Simulation summary

Compound & Symmetry & Functional & Computed bandgap energy [eV] \\
\hline
Sr2Cu2HfSe5 & C2/m, no. 12 & HSE06 & 0.81 \\
CuMnInSe3 & Cm, no. 8 & HSE06 & 1.32 \\